| compound | space group | system | theory | result |
|---|---|---|---|---|
| TeSe2 | P21 | at 300 K | r²SCAN+rVV10 | lattice thermal conductivity 1.2 W/(m K); isotopically pure lattice thermal conductivity 1.2 W/(m K); lattice thermal conductivity in 100 nm grains 1.0 W/(m K); lattice thermal diffusivity 0.92 mm²/s; isochoric heat capacity 1.29 MJ/(m³ K); heat capacity weighted anharmonic linewidth percent of frequency 2.7 |
| BaZn2(PO4)2 | P21/c | at 300 K | DFT (r2SCAN) | lattice thermal conductivity (a) 1.5 W/(m K); lattice thermal conductivity (b) 1.4 W/(m K); lattice thermal conductivity (c) 1.5 W/(m K) |
| beta-VO(SO4) | Pnma | at 300 K | r²SCAN+U | lattice thermal conductivity 4.4 W/(m K); isotopically pure lattice thermal conductivity 4.4 W/(m K); lattice thermal conductivity in 100 nm grains 3.5 W/(m K); lattice thermal diffusivity 1.9 mm²/s; heat capacity weighted anharmonic linewidth percent of frequency 2.2 |